Calculated properties

nickel(II) bromide in R-3m, no. 166, isolated sheet, 2-layer
functional: LDA (VWN)
net spin moment: 0.67 μB per atom

Ga3Co2Ir in P4/mmm, no. 123, (110) facet, t_film = 4.1 Å
functional: DFT-PBEsol
net spin moment: 0.28 μB per atom